Relaxed structures from a DFT study of In on Hf's site near the interface of amorphous HfO2 on amorphous InGaZnO4

They can include metastable forms and reference structures, such as a clean host or a free molecule. Learned potentials proposed many of the starting structures, and made any amorphous part.

A periodic cell (Ga40Hf79In41O320Zn40, net moment 1 μB), relaxed in HSE06:
520
Lattice="11 11 0 -11 11 0 0 0 26.3517" pbc="T T T"
O 7.927 12.068 0.044
O -4.941 8.423 0.117
O 6.066 8.419 0.086
O -3.096 12.078 0.061
In -9.285 9.338 0.239
In 1.718 9.334 0.245
O 4.353 5.741 0.424
O 4.36 16.744 0.435
O -5.807 11.099 0.484
O 5.193 11.105 0.486
Ga 0.86 4.335 0.715
O -7.572 8.298 0.666
O 3.432 8.293 0.661
Ga 0.858 15.338 0.725
In -1.409 2.115 0.916
O -0.61 5.608 0.869
In -1.427 13.128 0.921
O -0.605 16.623 0.88
Zn -5.769 13.038 1.009
Zn 5.216 13.042 1.018
O 0.193 7.975 1.13
O 0.185 18.992 1.119
O -3.329 9.799 1.519
O 7.672 9.788 1.499
Zn -4.035 7.471 1.585
Zn 6.977 7.492 1.573
O -3.814 5.41 1.679
O -3.812 16.424 1.676
In -6.157 9.572 1.815
In 4.842 9.57 1.804
In -1.299 9.525 1.875
O -10.253 10.306 1.861
O 0.738 10.297 1.863
In -9.106 12.04 1.925
In 1.88 12.04 1.922
In -1.295 20.547 1.874
O 0.751 2.832 1.981
O 1.839 5.366 1.98
Zn 7.267 11.601 2.036
O 0.757 13.841 1.996
O 1.839 16.373 1.984
Zn -3.729 11.604 2.067
Ga -1.998 5.505 2.207
In 3.632 6.612 2.193
O -7.352 13.153 2.212
O 3.638 13.153 2.221
Ga -1.999 16.517 2.216
In 3.624 17.618 2.196
O -2.231 7.441 2.313
O -2.223 18.452 2.315
O -4.389 13.423 2.376
O 6.61 13.418 2.379
Ga 0.648 6.765 2.465
Ga 0.639 17.774 2.453
O -1.76 3.665 2.631
O -1.759 14.679 2.632
O -1.751 11.896 2.688
O 9.257 11.87 2.665
O -5.654 7.752 2.775
O 5.353 7.753 2.763
O -7.791 10.444 2.83
O 3.204 10.442 2.815
Zn 2.957 3.789 2.893
Zn 2.951 14.789 2.905
Zn -4.798 15.22 2.911
Zn 6.195 15.219 2.923
O 1.983 7.826 3.11
O 1.974 18.831 3.11
O -5.142 10.844 3.4
O 5.859 10.841 3.381
O 4.508 4.9 3.458
O 4.501 15.905 3.47
O -0.541 5.925 3.627
Ga -9.364 9.62 3.578
Ga 1.64 9.615 3.569
O -0.537 16.933 3.631
Zn -6.759 11.929 3.718
Zn 4.238 11.919 3.71
In 0.102 3.847 3.789
Zn 8.148 13.448 3.835
Zn -2.834 13.45 3.842
In 0.1 14.854 3.797
O -0.72 9.285 3.932
O -0.703 20.295 3.931
O -9.775 11.609 4.108
O 1.215 11.593 4.109
O -3.355 5.984 4.533
In -1.903 7.589 4.519
O -3.344 16.983 4.529
In -1.891 18.596 4.515
O 1.992 4.014 4.575
In -0.81 11.355 4.61
In 10.196 11.371 4.601
O 1.99 15.016 4.588
In -5.223 7.179 4.737
In 5.788 7.176 4.727
Ga 6.844 10.372 4.83
O 3.679 6.838 4.935
Ga -4.162 10.369 4.852
O -3.733 8.635 4.988
O 7.278 8.64 4.97
O -4.21 14.262 5.035
O 6.774 14.275 5.031
O 3.671 17.851 4.954
O -0.788 2.64 5.194
O 8.175 11.664 5.228
O -0.792 13.629 5.19
O -2.821 11.643 5.254
O -8.945 9.436 5.436
O 2.071 9.428 5.42
O -7.257 12.698 5.406
O 3.737 12.674 5.403
In 3.627 4.843 5.54
In 3.618 15.855 5.552
Ga -3.754 4.816 5.894
Ga -3.743 15.808 5.888
Zn 5.43 13.149 6.05
Ga -8.009 8.027 6.142
Ga 3.003 8.017 6.121
In -8.984 11.625 6.103
In 2.018 11.594 6.095
Zn -5.561 13.152 6.065
O -5.376 5.617 6.306
O -5.028 11.077 6.331
O 5.976 11.075 6.308
O -5.367 16.606 6.29
O -1.099 7.486 6.466
O -0.035 10.707 6.515
O -1.092 18.496 6.461
O -0.039 21.75 6.503
O -6.266 8.481 6.736
O 4.752 8.463 6.707
Zn 0.379 8.764 6.776
Zn 0.374 19.796 6.76
Ga -0.375 3.043 6.946
Ga -0.371 14.028 6.942
Ga -3.269 11.958 7.097
Ga 7.734 11.963 7.077
O 0.059 4.755 7.438
O -2.687 4.891 7.399
O 1.812 7.418 7.366
O 0.065 15.744 7.412
O -2.672 15.878 7.39
O 1.8 18.418 7.38
Ga 4.877 10.134 7.451
Ga -6.134 10.151 7.481
O 0.987 1.925 7.622
O 3.283 4.509 7.552
Ga -1.249 6.08 7.59
O 0.993 12.897 7.598
O 3.281 15.508 7.566
Ga -1.242 17.076 7.571
Zn -5.472 6.964 7.727
Zn 5.564 6.957 7.71
O -7.871 10.726 7.715
O 3.131 10.678 7.706
O -4.532 13.232 7.708
O 6.46 13.226 7.688
O -1.82 2.164 7.763
O -1.81 13.146 7.766
Zn 1.738 5.605 8.094
O -2.554 10.575 8.081
O 8.459 10.587 8.06
Zn 1.727 16.6 8.091
In -0.614 11.355 8.44
In 10.386 11.385 8.446
O -3.844 7.283 8.701
O 7.197 7.27 8.671
O 0.598 20.536 8.833
In -3.243 3.445 8.905
O 0.598 9.489 8.88
In -3.208 14.445 8.923
O -5.264 10.417 9.048
O 5.746 10.387 9.015
Zn 1.973 2.317 9.206
Ga 4.2 4.536 9.238
O 4.511 6.432 9.23
In 7.559 9.184 9.236
Zn 2.025 13.245 9.156
O -0.775 6.649 9.345
In -3.47 9.191 9.268
Ga -8.636 10.029 9.271
Ga 2.379 9.983 9.269
Ga 4.176 15.53 9.262
O 4.472 17.449 9.255
O -0.731 17.636 9.312
Zn 5.476 12.357 9.441
Zn -5.537 12.399 9.459
O 3.921 13.669 9.545
O -7.095 13.7 9.555
O -7.395 8.924 10.037
O -4.898 15.477 9.982
O 6.065 15.489 9.981
Ga -0.092 19.301 10.034
O 2.386 5.412 10.1
Ga -0.12 8.298 10.105
O 3.603 8.892 10.08
O 2.391 16.371 10.112
O -8.903 11.498 10.291
O 2.134 11.458 10.273
O -3.855 12.96 10.29
O 7.137 12.953 10.272
O -0.939 11.904 10.385
O 10.066 11.915 10.406
In -4.717 6.6 10.545
In 6.337 6.592 10.536
Ga 3.135 18.132 10.541
O -2.102 3.951 10.617
Ga 3.187 7.102 10.552
O -1.754 8.99 10.592
O -1.982 14.941 10.584
O -1.711 19.996 10.553
Ga -1.459 5.666 10.768
Ga -1.365 16.664 10.766
O 1.346 13.728 10.945
O 1.341 2.825 10.991
O -4.538 8.78 11.094
O 6.516 8.762 11.051
Ga -6.107 9.848 11.125
Ga 4.943 9.793 11.148
O 1.379 18.875 11.065
O 1.368 7.862 11.167
O 5.015 11.629 11.281
O -6.024 11.677 11.299
In -2.696 11.684 11.367
In 8.287 11.686 11.366
Zn 0.625 11.664 11.545
O -2.879 6.439 11.617
Zn -10.392 11.574 11.575
In 3.38 12.819 11.569
In -7.664 12.876 11.59
Ga 1.698 15.377 11.637
O -2.814 17.411 11.585
Ga 1.71 4.495 11.706
Zn -4.262 14.357 11.691
Zn 6.799 14.387 11.68
O 4.572 6.711 11.825
O -0.112 5.147 11.887
O -6.48 6.725 11.868
O -0.005 16.175 11.903
O 3.485 3.912 12.205
O 3.481 14.893 12.15
In -1.122 3.224 12.45
In -2.473 8.457 12.514
O 0.168 9.993 12.511
In -1.171 14.245 12.467
In -2.388 19.431 12.48
O 0.248 20.915 12.573
O -6.754 9.423 12.816
Ga 4.479 5.243 12.885
O 4.382 9.428 12.867
O -3.095 13.172 12.893
O 7.907 13.17 12.89
Ga 4.443 16.213 12.883
O 1.958 6.292 12.954
Ga 0.988 8.436 12.968
O -2.962 10.513 13
O 8.066 10.491 12.987
Ga 1.037 19.3 12.954
O -4.804 15.531 13.148
O -0.272 1.524 13.196
O -0.252 12.587 13.195
O 6.162 15.524 13.151
O -0.601 7.495 13.34
O -8.404 12.017 13.332
O 2.608 11.988 13.303
O -0.607 18.445 13.337
O 2.012 17.69 13.447
Zn -5.469 8.281 13.536
O 1.056 3.874 13.627
O 1.177 14.895 13.607
Zn -3.302 5.786 13.726
Zn 5.681 8.41 13.723
Zn -3.227 16.791 13.717
O 7.338 7.636 13.835
O -3.766 7.64 13.854
Zn 10.198 10.692 13.937
Zn -0.802 10.763 13.931
O -1.669 4.583 13.991
O -1.602 15.597 13.994
Hf 0.112 5.72 14.09
Zn -7.755 10.332 14.147
Zn 3.275 10.292 14.142
Hf 0.236 16.706 14.125
Hf 1.367 2.09 14.482
O 1.928 8.751 14.549
Hf 1.421 13.092 14.475
Hf -3.625 11.987 14.627
Hf 7.361 11.977 14.616
O 4.293 5.54 14.706
O 4.246 16.52 14.709
O 1.844 19.848 14.736
O -5.391 13.264 15.09
O 5.599 13.252 15.092
Hf 2.988 18.141 15.264
In 3.212 7.219 15.441
O -6.281 8.208 15.357
O -2.104 10.881 15.382
O 8.884 10.868 15.371
Hf -5.328 15.248 15.403
Hf 5.623 15.226 15.423
O 4.912 8.344 15.493
O -10.403 11.281 15.523
O 0.604 11.269 15.469
O 1.572 5.905 15.595
O -3.694 5.178 15.682
O -4.957 10.839 15.727
O 8.374 13.34 15.721
O -2.591 13.357 15.712
O -3.637 16.164 15.662
O 6.049 10.864 15.763
O 1.661 16.666 15.827
O -0.873 5.986 15.906
O -8.197 13.593 15.88
O 2.863 13.597 15.858
O -0.782 16.993 15.908
O 0.038 2.748 15.968
O 3.221 10.757 16.042
O 0.091 13.753 15.957
O -7.704 10.742 16.062
Hf -1.86 4.243 16.196
Hf -1.81 15.261 16.196
Hf -6.509 12.255 16.537
Hf -1.079 1.122 16.561
Hf -1.038 12.133 16.555
Hf 4.503 12.208 16.553
Hf -9.687 9.72 16.701
Hf 1.322 9.761 16.743
Hf -5.146 9.043 16.798
O 7.582 7.822 16.95
O -3.483 8.029 16.942
Hf 6.042 9.113 17
O -0.209 8.264 17.089
O 2.41 18.857 17.137
O -0.185 19.244 17.128
O 2.39 7.939 17.244
Hf 0.58 6.416 17.335
O -5.609 15.317 17.343
O 5.36 15.319 17.357
Hf 0.606 17.397 17.439
Hf 1.71 3.281 17.521
Hf 1.765 14.342 17.492
O -0.14 4.333 17.649
O -0.107 15.337 17.654
O -0.518 10.605 17.801
O 10.363 10.572 17.806
O -5.896 7.424 17.937
O -2.717 4.588 17.967
O -5.174 12.486 18.039
O 5.877 12.523 18.044
O -2.673 15.608 17.969
O 5.182 7.519 18.052
Hf -1.95 8.743 18.139
Hf -1.966 19.68 18.144
Hf -4.259 6.109 18.159
Hf -4.214 17.11 18.16
O -1.711 1.923 18.313
O 7.598 10.107 18.32
O -1.666 12.956 18.293
O -7.562 13.275 18.29
O 3.475 13.268 18.27
O -8.791 10.258 18.365
O 2.172 10.323 18.395
O 2.076 5.159 18.461
O -5.92 9.943 18.512
O 4.94 10.074 18.519
O -3.057 10.383 18.539
O 2.109 16.14 18.557
O 0.972 1.921 18.706
O 1.03 13.04 18.737
Hf -7.452 8.501 19.019
Hf 3.533 8.559 19.038
O -2.877 7.188 19.213
Hf -5.787 14.231 19.154
Hf 5.226 14.232 19.169
Hf -1.196 3.723 19.286
O -0.404 6.216 19.274
Hf -1.151 14.73 19.298
O -0.4 17.15 19.329
O -2.851 18.158 19.274
Hf -1.311 11.386 19.647
O -5.151 5.298 19.714
Hf -4.685 11.262 19.743
Hf 6.302 11.277 19.701
Hf 9.843 11.393 19.665
Hf -8.423 11.815 19.719
Hf 2.571 11.871 19.712
O -5.168 16.293 19.714
O 1.682 18.762 19.699
O 1.685 7.82 19.752
O -0.994 20.079 19.933
O -1.009 9.041 19.96
O -4.173 13.504 20.172
O 6.85 13.535 20.203
Hf 1.368 5.81 20.3
O -6.438 12.266 20.385
O 4.575 12.306 20.389
Hf 1.384 16.758 20.372
O -2.343 4.758 20.523
O -2.347 15.725 20.54
O -7.974 9.913 20.613
O 2.993 9.962 20.648
O 0.528 11.198 20.648
O 0.412 4.065 20.675
O -6.732 7.596 20.664
O 4.263 7.633 20.693
O 8.153 11.072 20.719
O -10.387 11.162 20.659
O -1.282 13.17 20.746
O -1.238 2.163 20.758
O -6.822 14.829 20.795
O 4.164 14.847 20.8
O 0.404 15.047 20.753
Hf -1.737 6.664 20.899
O -2.893 11.166 20.907
Hf -1.736 17.611 20.949
Hf 0.817 20.1 21.044
Hf 0.803 9.152 21.064
O -5.001 9.922 21.441
O 6.011 9.957 21.443
O -8.711 13.027 21.385
O 2.284 13.018 21.416
Hf 4.673 5.734 21.576
Hf 4.661 16.733 21.599
O 0.15 7.029 21.734
Hf -3.492 14.553 21.744
O 0.163 18.041 21.748
Hf -3.475 3.599 21.766
Hf 0.413 2.304 21.888
O 2.533 5.915 21.933
O -3.05 7.829 21.874
Hf 0.384 13.225 21.876
O -3.045 18.823 21.869
O 2.54 16.934 21.989
O -4.501 5.244 22.292
Hf -6.795 9.228 22.261
Hf 4.199 9.239 22.263
Hf 7.921 9.777 22.33
Hf -6.867 13.342 22.326
Hf 4.138 13.348 22.335
O -4.487 16.23 22.284
Hf -3.085 9.78 22.387
O -0.898 20.576 22.544
O 2.092 8.677 22.617
O -0.917 9.565 22.58
O 2.098 19.686 22.604
O -2.071 5.604 22.841
O -6.962 11.231 22.85
O 4.058 11.246 22.856
O -4.838 13.432 22.896
O 6.18 13.456 22.907
O -2.058 16.622 22.866
O -5.912 7.401 23.097
O 5.105 7.405 23.1
O -2.247 2.894 23.22
O 4.15 4.295 23.206
O -2.281 13.889 23.229
O 4.151 15.296 23.223
Hf 1.543 6.934 23.405
O 0.604 0.856 23.45
O 0.432 3.44 23.535
O 0.612 11.817 23.468
O 0.398 14.383 23.537
Hf 1.539 17.967 23.453
Hf -3.75 6.743 23.568
Hf -3.761 17.747 23.568
O -2.486 11.123 24.013
O 8.521 11.143 23.951
O -3.753 8.784 24.108
O 7.269 8.802 24.072
Hf -1.312 4.437 24.339
Hf 10.401 10.433 24.349
O -7.739 13.126 24.302
O 3.26 13.126 24.313
Hf -1.304 15.408 24.335
Hf -0.597 10.421 24.383
O -7.023 9.28 24.509
O 3.98 9.285 24.506
O 0.099 6.036 24.577
O -4.876 11.328 24.591
O 6.132 11.336 24.596
Hf -3.666 12.994 24.57
Hf 7.364 12.984 24.551
O 0.09 17.028 24.583
O 2.961 6.341 24.67
O 2.956 17.354 24.701
O -5.102 5.874 24.902
O 0.618 8.653 24.903
Hf -6.87 11.25 24.875
Hf 4.135 11.255 24.881
O -5.114 16.858 24.892
O 0.625 19.643 24.883
Hf 1.207 2.069 25.008
Hf 1.202 13.066 25.011
Hf 3.988 4.366 25.168
O -2.485 6.378 25.23
Hf 3.979 15.37 25.185
Hf -6.418 7.437 25.324
Hf 4.57 7.431 25.314
O -2.514 17.401 25.252
O -2.797 3.637 25.537
O -2.785 14.635 25.553
Hf -0.828 7.289 25.848
Hf -3.717 10.035 25.789
Hf 7.288 10.025 25.765
O -5.454 14.098 25.756
O 5.529 14.114 25.782
Hf -0.841 18.291 25.844
O -0.185 0.792 25.915
O -0.282 3.327 25.931
O -1.698 9.251 25.888
O -0.194 11.802 25.934
O -0.281 14.335 25.944
O -1.69 20.266 25.855
O 2.243 3.705 26.002
O 2.236 14.705 26.006
O -8.613 11.391 26.124
O 2.386 11.386 26.131
Zn -4.198 4.784 26.246
Zn -4.175 15.81 26.237
